Computed values

When a carbon–carbon defect pair (C(B)–C(N)) in h-BN (P6₃/mmc, no. 194) (at the measured lattice, charge +1, spin 1/2, about C2v symmetry, nucleus: B with 2 N at 1.43 Å and 1 C at 1.54 Å, 1.54 Å from the atom with the most spin, mean of 2 alike) is calculated with HSE06, the quadrupole coupling eQVzz/h of ¹¹B is 4.00 MHz, the field-gradient asymmetry η is 0.06, the net spin on the atom (in its Voronoi cell) is 0.013 electrons, the net s spin on the atom (in its PAW sphere) is -0.004 electrons and the net p spin on the atom (in its PAW sphere) is -0.005 electrons.